Simulation summary

Task: estimate the r2SCAN meta-GGA result for YNi3Al2 (P6/mmm).
Answer: V/N 14.7 A^3/atom

Task: estimate the HSE06 hybrid DFT result for RbTbZnTe3 (Cmcm) (remark: 4f levels left out).
Answer: calculated electronic band gap 2.08 eV